(001)-oriented cubic PbTe₂ surface (space group Pa3̄, No. 205), slab thickness = 7.6 Å by HSE => EA 3.3 eV
(100)-oriented orthorhombic SnO₂ surface (space group Pnma, No. 62), slab thickness = 9.2 Å by HSE => EA 6.1 eV; vs expt.: SnO2 (P42/mnm): electron affinity = 4.5 eV
(010)-oriented orthorhombic SnGe₂Se₂Te surface (space group Cmc2₁, No. 36), slab thickness = 9.1 Å by r²SCAN => EA 3.8 eV
In₄P₃As, (112̄0)-cut slab, around 10 Å thick, {110} surface in the parent cubic setting by HSE => EA 3.9 eV
Pb6Se5Te (space group P-3m1), (10-10) surface, 3.8 Å film by HSEsol => EA 3.6 eV
(100)-oriented orthorhombic Ca₂PtO₄ surface (space group Pbam, No. 55), slab thickness = 14.3 Å by vdW-DF-C09 => EA 3.4 eV
Mo₂S₂SeTe, free-standing 2D crystal by BEEF-vdW (remark: doubtful) => EA 3.8 eV
(112̄0)-oriented rhombohedral PdPbF₆ surface (space group R3̄m, No. 166), slab thickness = 7.3 Å by HSE => EA 6.4 eV
(110)-oriented monoclinic SrSbS₂I surface (space group P2₁/m, No. 11), slab thickness = 16.8 Å by SOGGA => EA 4.0 eV
(010)-oriented monoclinic CdHgZnSe₃ surface (space group Cm, No. 8), slab thickness = 8.4 Å by optB86b-vdW => EA 4.6 eV
TaMoReSe₆, free-standing 2D crystal by r2SCAN-L => EA 4.2 eV
(010)-oriented orthorhombic Cd₃Zn₂Se₂Te₃ surface (space group Imm2, No. 44), slab thickness = 8.7 Å by r2SCAN+rVV10 => EA 3.8 eV
Cs2PdS2 (space group Cmc21), (100) surface, 5.5 Å film by HSE12+SOC => EA 2.0 eV
(100)-oriented zircon-type TmVO₄ surface, slab thickness = 3.5 Å by GGA-PBEsol => EA 6.3 eV
(112̄0)-oriented trigonal GaBN₂ surface (space group P3m1, No. 156), slab thickness = 8.6 Å by HSE => EA 2.5 eV
(110)-oriented tetragonal Ag₂SiAs₂ surface (space group I4̄2d, No. 122), slab thickness = 12.0 Å by r²SCAN => EA 4.0 eV